Simulation summary

Calculations on a (112)-oriented Ni2CuGa surface in I4/mmm, No. 139 with RPBE (remark: relaxed again to a volume 8% larger than its try's) yield a H adsorption energy (RPBE) of -0.57 eV, an E_ads of CH3 (RPBE) of 0.88 eV and a RPBE adsorption energy of H relative to that of CH3 of -1.44 eV.

Calculations on a (001)-oriented VMo7PdAu3 surface in C2/m, No. 12 with RPBE yield a H adsorption energy (RPBE) of 0.14 eV, an E_ads of CO (RPBE) of -0.78 eV and a RPBE adsorption energy of H relative to that of CO of 0.92 eV.

Calculations on a (001)-oriented Ti3Ta4Ni19Te2 surface in P-4m2, No. 115 with RPBE yield a H adsorption energy (RPBE) of -0.17 eV, a S adsorption energy (RPBE) of 1.62 eV and a RPBE adsorption energy of H relative to that of S of -1.79 eV.

With RPBE, we obtain for the (114) surface of Mg8ZrHg7 in Pmm2 a H adsorption energy (RPBE) of -0.28 eV.

Calculations on a (100)-oriented Rh4Zr3Te4 surface in P-43m, No. 215 with RPBE yield a H adsorption energy (RPBE) of -0.63 eV.

With RPBE, we obtain for a (311)-oriented Hf2ZnGa3 surface in Cmmm, No. 65 (slab: large) a H adsorption energy (RPBE) of -0.47 eV.

With RPBE, we obtain for Mg4Ga2N in I41/amd (remark: −0.21 eV on another face) a H adsorption energy (RPBE) of -0.42 eV.